Task: estimate the r2SCAN result for the Sr3FeN3(10-11) surface (space group P63/m, #176).
Answer: r2SCAN energy change on adsorption of NH3 without dissociation -0.74 eV

Task: estimate the r2SCAN result for the (111) surface of Sr2Ag2Al (space group Fdd2).
Answer: r2SCAN energy change on adsorption of NH3 without dissociation -0.77 eV

Q: What does r2SCAN give for the (001) surface of Ba2Nb5O9 (space group P4/mmm)?
A: The r2SCAN energy change on adsorption of NH3 without dissociation is -0.56 eV.

Task: estimate the r2SCAN result for the (001) surface of PrCoB (space group P4/nmm).
Answer: r2SCAN energy change on adsorption of NH3 without dissociation -0.59 eV

Q: What does r2SCAN give for the (10-12) surface of TiNbB4 (space group P6/mmm)?
A: The r2SCAN energy change on adsorption of NH3 without dissociation is -0.97 eV.

Q: What does r2SCAN give for the SrGaAs(2 1 0) surface (space group Pnma, #62)?
A: The r2SCAN energy change on adsorption of NH3 without dissociation is -0.80 eV.

Q: What does r2SCAN give for the Mn2VGe(1 1 0) surface (space group Fm-3m, #225)?
A: The r2SCAN energy change on adsorption of NH3 without dissociation is -0.90 eV.

Task: estimate the r2SCAN result for the Y5GeTe4(0 0 1) surface (space group I4/m, #87).
Answer: r2SCAN energy change on adsorption of NH3 without dissociation -1.04 eV

Task: estimate the r2SCAN result for the Th4Si3S(2 0 1) surface (space group Cmmm, #65).
Answer: r2SCAN energy change on adsorption of NH3 without dissociation -1.05 eV

Task: estimate the r2SCAN result for the (110) surface of Hf2ZrAs (space group P42/n).
Answer: r2SCAN energy change on adsorption of NH3 without dissociation -1.07 eV

Q: What does r2SCAN give for the Er2SbSe(0 1 0) surface (space group Pmmn, #59)?
A: The r2SCAN energy change on adsorption of NH3 without dissociation is -1.07 eV.

Task: estimate the r2SCAN result for the (102) surface of stannite Cu2ZnSiTe4 (space group I-42m).
Answer: r2SCAN energy change on adsorption of NH3 without dissociation -1.44 eV

Task: estimate the r2SCAN result for the (01-12) surface of Ti8C4O3 (space group R-3m).
Answer: r2SCAN energy change on adsorption of NH3 without dissociation -0.79 eV

Task: estimate the r2SCAN result for the NbFeAl(1 0 0) surface (space group Amm2, #38).
Answer: r2SCAN energy change on adsorption of NH3 without dissociation -0.99 eV

Q: What does r2SCAN give for the Sr3ZnO(1 0 0) surface (space group Pm-3m, #221)?
A: The r2SCAN energy change on adsorption of NH3 without dissociation is -0.55 eV.

Q: What does r2SCAN give for the Pt2Mo-type MoNi2(1 1 0) surface (space group Immm, #71)?
A: The r2SCAN energy change on adsorption of NH3 without dissociation is -1.23 eV.